Calculated properties

cubic NZr [Fm-3m, no. 225], stretched along [110], otherwise unconstrained by r²SCAN → Cauchy stress at 1% tensile strain 3.52 GPa, Cauchy stress at 2.5% tensile strain 8.59 GPa, Cauchy stress at 5% tensile strain 16.4 GPa, Cauchy stress at 7.5% tensile strain 23.2 GPa, Cauchy stress at 10% tensile strain 29.4 GPa, Cauchy stress at 12.5% tensile strain 34.3 GPa
reaction Al(iPr-amd)(CH3)2* → Al(CH3)2* + iPr-amd* on Co(0001), iPr-amd: N,N'-diisopropylacetamidinate by optB88-vdW//rev-vdW-DF2 (remark: the same calculation in rev-vdW-DF2 missed its lab check; the barrier may be far too high, as the path may not begin at the reactant's lowest pose; only an estimate, as no saddle converged) → ETS − EIS, with the adsorbed reactant as initial state 1.38 eV, transition-state energy relative to the gas-phase reactant 0.09 eV